r²SCAN predicts that YNi2GeAs (I4mm) has a volume of 15.8 Å3/atom. DFT-LDA predicts that BiSb3Te6 (Cm) has a volume of 32.0 Å3/atom. GGA-PBEsol predicts that Ti2VGe6 (C222) has a volume of 15.0 Å3/atom. LDA+U predicts that CaPtSn2Si (I4mm) has a volume of 21.8 Å3/atom.